First-principles data

| crystal | space group | theory | reflectance at 450 nm [%] | reflectance at 550 nm [%] | reflectance at 633 nm [%] | reflectance at 650 nm [%] |
|---|---|---|---|---|---|---|
| C16 Zr₂Rh | - | r²SCAN | 53 | 61 | 57 | 57 |
| Y2Zn6In | P-3m1 | r²SCAN | 55 | 57 | 60 | 60 |
| Ta2RuB2 | P4/mbm | r²SCAN | 47 | 54 | 56 | 57 |
| LuNi₄Cd | F4̄3m, cubic | r²SCAN | 46 | 62 | 67 | 68 |